{"formula": "RuSe₂", "sg": "Pnnm, no. 58", "xc": "r²SCAN", "distance to the next valence band [eV]": 0.12}
{"formula": "Au₃PdTi₈", "sg": "P4/mmm, no. 123", "xc": "r²SCAN", "electrons per atom (filled shells, Ti 3d)": 2.9, "band centre from the Fermi level (filled shells, Ti 3d) [eV]": -1.47, "electrons per atom (filled shells, Pd 4d)": 9.2, "band centre from the Fermi level (filled shells, Pd 4d) [eV]": -4.08, "electrons per atom (filled shells, Au 5d)": 9.6, "band centre from the Fermi level (filled shells, Au 5d) [eV]": -5.36}